{"compound": "Mg1 S4 Tb2", "space_group": "Pca21, no. 29", "method": "TASK", "remark": "4f levels left out", "computed Eg^dir − Eg (TASK) [eV]": 0.00}
{"compound": "PrCoCH", "space_group": "P42/mmc, no. 131", "method": "r2SCAN meta-GGA", "calculated density [g cm⁻³]": 6.97, "energy relative to competing phases [meV atom⁻¹]": 198, "D(EF) [per eV per atom]": 0.28}
{"compound": "Bi2 Fe1 Mo1 O7", "space_group": "Cc, no. 9", "system": "element: Fe", "method": "PBEsol+U+V (U and V by linear response)", "maximum atomic moment m_max within PBEsol+U+V [Bohr magnetons]": 3.91}
{"compound": "Al12 Fe1", "space_group": "Im-3, no. 204", "method": "r2SCAN meta-GGA", "calculated density [g cm⁻³]": 3.08, "energy relative to competing phases [meV atom⁻¹]": 24, "atomization energy per atom [eV/atom]": 3.72, "D(EF) [per eV per atom]": 0.21}
{"compound": "B6 Li1 Ni1", "space_group": "Cmce, no. 64", "system": "spin-restricted", "method": "r2SCAN meta-GGA", "formation energy per atom [eV/atom]": 0.02}
{"compound": "Sb2 Sn1 V3(1 1 1) surface", "space_group": "P21/m, no. 11", "method": "r2SCAN meta-GGA", "WF [eV]": 4.40}
{"compound": "C1 Nb2 S4 Sr3", "space_group": "P2/m, no. 10", "method": "r2SCAN meta-GGA", "V/N [Å³/atom]": 22.7}
{"compound": "Cu2 Fe1 O7 Rh1 Sc2", "space_group": "R3m, no. 160", "method": "r2SCAN+U", "formation energy per atom [eV/atom]": -2.15}
{"compound": "N3 Nd2 Zr3", "space_group": "P2/c, no. 13", "method": "r2SCAN meta-GGA", "remark": "4f moments left out", "total magnetic moment per atom [μB/atom]": 0.00}
{"compound": "B3 Zr5", "space_group": "P-3m1, no. 164", "method": "r2SCAN meta-GGA", "calculated density [g cm⁻³]": 6.31, "energy relative to competing phases [meV atom⁻¹]": 28, "atomization energy per atom [eV/atom]": 6.45, "D(EF) [per eV per atom]": 0.58}
{"compound": "Cu1 O3 W1", "space_group": "Cmmm, no. 65", "method": "r2SCAN meta-GGA", "formation energy per atom [eV/atom]": -1.75}
{"compound": "ScMoO2", "space_group": "C2/c", "method": "r2SCAN+U", "calculated density [g cm⁻³]": 5.14, "energy relative to competing phases [meV atom⁻¹]": 277}
{"compound": "C3 Mn6 Mo2", "space_group": "P-3m1, no. 164", "method": "r2SCAN meta-GGA", "highest magnetic moment on any atom [Bohr magnetons]": 3.16, "magnetisation μ0M [T]": 0.57, "absolute value of the spin polarization at EF [%]": 11, "ferromagnetic stabilization energy relative to the lowest competing magnetic order [meV per magnetic atom]": -48.3}
{"compound": "Ba1 Cu3 O4", "space_group": "P2/m, no. 10", "method": "r2SCANh", "computed band gap [eV]": 2.07}
{"compound": "As3 Ta2", "space_group": "C2/m, no. 12", "method": "r2SCAN meta-GGA", "total magnetic moment per atom [μB/atom]": 0.00}
{"compound": "Ca1 Lu2 O5 Sr1", "space_group": "Cmcm, no. 63", "method": "r2SCAN meta-GGA", "formation energy per atom [eV/atom]": -3.52}